Calculated properties

Within DFT (r2SCAN), the Mössbauer signal from 119Sn nuclei in SnTiZrO6 [#102] is found to have an isomer shift against CaSnO3 or SnO2 (Sn) of 0.06 mm/s, a quadrupole splitting (Sn) of 0.40 mm/s, a field gradient Vzz (Sn) of -4.83 ×10²¹ V/m² and a field gradient's asymmetry (Sn) of 0.06.
Within DFT (r2SCAN), the 119Sn Mössbauer spectrum of BaAgIn2Sn [I4mm] is found to have an isomer shift against CaSnO3 or SnO2 (Sn) of 2.03 mm/s, a quadrupole splitting (Sn) of 0.31 mm/s, a field gradient Vzz (Sn) of -3.75 ×10²¹ V/m² and a field gradient's asymmetry (Sn) of 0.00.
The Mössbauer signal from 119Sn nuclei in SnPbKBr6 [#163] was studied in r2SCAN+rVV10, where its isomer shift against CaSnO3 or SnO2 (Sn) equals 2.83 mm/s, its quadrupole splitting (Sn) equals 0.01 mm/s, its field gradient Vzz (Sn) equals -0.148 ×10²¹ V/m² and its field gradient's asymmetry (Sn) equals 0.00.
The Mössbauer signal from 119Sn nuclei in Sn2Pt4YGd [#187] was studied in DFT (r2SCAN), where its isomer shift against CaSnO3 or SnO2 (Sn) equals 1.51 mm/s, its quadrupole splitting (Sn) equals -1.35 mm/s, its field gradient Vzz (Sn) equals 16.3 ×10²¹ V/m² and its field gradient's asymmetry (Sn) equals 0.00.
Within DFT (r2SCAN), the Mössbauer signal from 119Sn nuclei in SnZr3P [#63] is found to have an isomer shift against CaSnO3 or SnO2 (Sn) of 1.72 mm/s, a quadrupole splitting (Sn) of 0.23 mm/s, a field gradient Vzz (Sn) of -2.76 ×10²¹ V/m² and a field gradient's asymmetry (Sn) of 0.26.
Within DFT (r2SCAN), the Mössbauer signal from 119Sn nuclei in SnIn4Mg3 [#12] is found to have an isomer shift against CaSnO3 or SnO2 (Sn) of 2.46 mm/s, a quadrupole splitting (Sn) of 0.77 mm/s, a field gradient Vzz (Sn) of -9.23 ×10²¹ V/m² and a field gradient's asymmetry (Sn) of 0.07.
Within DFT (r2SCAN), the Mössbauer signal from 119Sn nuclei in Sn2InZnBa [#119] is found to have an isomer shift against CaSnO3 or SnO2 (Sn) of 1.98 mm/s, a quadrupole splitting (Sn) of 0.62 mm/s, a field gradient Vzz (Sn) of 6.49 ×10²¹ V/m² and a field gradient's asymmetry (Sn) of 0.99.
Within DFT (r2SCAN), the Mössbauer signal from 119Sn nuclei in SnInMg6 [#123] is found to have an isomer shift against CaSnO3 or SnO2 (Sn) of 2.06 mm/s, a quadrupole splitting (Sn) of -0.10 mm/s, a field gradient Vzz (Sn) of 1.25 ×10²¹ V/m² and a field gradient's asymmetry (Sn) of 0.00.
Within r2SCAN+rVV10, the Mössbauer signal from 119Sn nuclei in SnBiAgSe4 [#74] is found to have an isomer shift against CaSnO3 or SnO2 (Sn) of 1.51 mm/s, a quadrupole splitting (Sn) of 0.46 mm/s, a field gradient Vzz (Sn) of -5.47 ×10²¹ V/m² and a field gradient's asymmetry (Sn) of 0.29.
The 119Sn Mössbauer spectrum of Sr6Sn2O [P21/c] was studied in DFT (r2SCAN), where its isomer shift against CaSnO3 or SnO2 (Sn) equals 1.81 mm/s, its quadrupole splitting (Sn) equals 0.30 mm/s, its field gradient Vzz (Sn) equals -3.24 ×10²¹ V/m² and its field gradient's asymmetry (Sn) equals 0.84.
The 119Sn Mössbauer spectrum of Sc5Ni2Sn [I4/mcm] was studied in DFT (r2SCAN), where its isomer shift against CaSnO3 or SnO2 (Sn) equals 1.74 mm/s, its quadrupole splitting (Sn) equals 0.31 mm/s, its field gradient Vzz (Sn) equals -3.70 ×10²¹ V/m² and its field gradient's asymmetry (Sn) equals 0.00.
Within DFT (r2SCAN), the 119Sn Mössbauer spectrum of LaY2Sn [P4/mmm] is found to have an isomer shift against CaSnO3 or SnO2 (Sn) of 1.66 mm/s, a quadrupole splitting (Sn) of -0.29 mm/s, a field gradient Vzz (Sn) of 3.53 ×10²¹ V/m² and a field gradient's asymmetry (Sn) of 0.00.
The Mössbauer signal from 119Sn nuclei in SnCu4Mn [#216] was studied in DFT (r2SCAN), where its isomer shift against CaSnO3 or SnO2 (Sn) equals 1.50 mm/s, its quadrupole splitting (Sn) equals -0.02 mm/s, its field gradient Vzz (Sn) equals 0.21 ×10²¹ V/m² and its field gradient's asymmetry (Sn) equals 0.00.
Within DFT (r2SCAN), the 119Sn Mössbauer spectrum of MgFeSn4 [I4/mcm] is found to have an isomer shift against CaSnO3 or SnO2 (Sn) of 2.34 mm/s, a quadrupole splitting (Sn) of 0.92 mm/s, a field gradient Vzz (Sn) of -10.8 ×10²¹ V/m² and a field gradient's asymmetry (Sn) of 0.43.
Within r2SCAN+rVV10, the Mössbauer signal from 119Sn nuclei in SnTmKCl6 [#149] is found to have an isomer shift against CaSnO3 or SnO2 (Sn) of 4.39 mm/s, a quadrupole splitting (Sn) of -0.17 mm/s, a field gradient Vzz (Sn) of 2.03 ×10²¹ V/m² and a field gradient's asymmetry (Sn) of 0.00.
The Mössbauer signal from 119Sn nuclei in Sn2Y3La2 [#12] was studied in DFT (r2SCAN), where its isomer shift against CaSnO3 or SnO2 (Sn) equals 1.79 mm/s, its quadrupole splitting (Sn) equals -0.59 mm/s, its field gradient Vzz (Sn) equals 6.45 ×10²¹ V/m² and its field gradient's asymmetry (Sn) equals 0.83.